Crystal, Space group, Theory, Heat of formation [eV atom⁻¹]
Ga3AlO6, Cm, PBE, -2.07